Compound; Symmetry; System; experiment; Theory; Result
rhombohedral InAl4P2As3; R3m; -; -; PBE; hole effective mass (harmonic mean over directions) 0.278 mₑ
tetragonal SnGeSi14; P-42m; point defect Ga_Si (site 5 of 5), 1 in 28; -; PBE; substitution energy 0.35 eV
In2O3; C2/m; (100) surface, 5.8 Å film; In2O3 (Ia-3): electron affinity = 4.5 eV; PBE; electron affinity 5.44 eV
orthorhombic Zr2CSi; Pmc2_1; point defect C_Si^{0}, 32-atom cell; -; r²SCAN; D(E) averaged from about 0.4 eV below to about 0.4 eV above E_F 0.305 states/eV per atom